Calculated properties

Calculations on Pb3ZnS3Se in Pm with PBEsol yield an atomic volume of 29.4 Å3/atom.

With PBEsol, we obtain for Sr2SeSO2 in Cm (remark: doubtful: the cells may differ in a second way, such as a distortion that only some of them made, so their differences needn't come from the stated change) an atomic volume of 21.1 Å3/atom.

Calculations on breathing pyrochlore CuGaCr4S8 with MACE-MPA-0 (machine-learned potential) yield an atomic volume of 17.8 Å3/atom.

Calculations on In2AlBi3 in P3m1, no. 156 with LDA yield an atomic volume of 34.9 Å3/atom.